Calculated properties

(010) Sn8CdAu surface [C222, No. 21], 11.8 Å film by GGA-PBEsol → electron work function 4.04 eV